Calculated properties

CdZnTe2 [P3m1, No. 156], at a pressure of 6 GPa by MACE-MPA-0 (machine-learned potential) → volume 30 Å³/atom